compound & case & functional & remark & O K-edge onset energy relative to that of the same atom in the defect-free cell [eV] & change in oxygen K-edge X-ray absorption centroid energy from that of the same atom without the defect [eV] \\
\hline
a-InGaZnO4 cooled at a rate of 270 × 10¹² K/s & O atom (neighbours Zn at 1.92 Å (which has 4 O), Zn at 1.95 Å (4 O), Zn at 1.99 Å (4 O), Zn at 2.03 Å (4 O); 3.13 Å from the defect) at an O vacancy (charge +2; the missing O was bonded to 2 In and 2 Zn; nearest metals In at 2.2 Å, In at 2.4 Å, Zn at 2.7 Å, Zn at 2.9 Å and Zn at 3.1 Å) & r2SCAN with a full core hole & such values missed their lab check; a learned potential made the glass & -0.07 & 0.07 \\